When initially bare Ru(0001), after adsorbing 5.3 S per nm² (0.76 nm² cell) is calculated with r2SCAN+rVV10 (remark: from a provisional projection), the mean S-Ru ICOHP (added S bonded to 3 Ru, in an fcc hollow) is -3.18 eV and the mean S-Ru bond order ICOBI (added S bonded to 3 Ru, in an fcc hollow) is 0.55.